Computed values

We ran r2SCAN+rVV10 on rescaled rev-vdW-DF2 geometries on a single substitutional Hf impurity in the surface plane of Pt(111) (remark: the same calculation in rev-vdW-DF2 missed its lab check on pure metals) and found that its substitution energy of Hf for Pt relative to bulk Hf and bulk Pt is -4.19 eV and its E_seg (vs. equivalent site 4.6 Å deep, negative when this site is preferred) is 0.74 eV.

We ran RPBE on rescaled rev-vdW-DF2 geometries on Ta in place of one Nb atom 4.6 Å below the Nb(110) surface (remark: the same calculation in rev-vdW-DF2 missed its lab check on pure metals) and found that its substitution energy of Ta for Nb relative to bulk Ta and bulk Nb is -0.02 eV.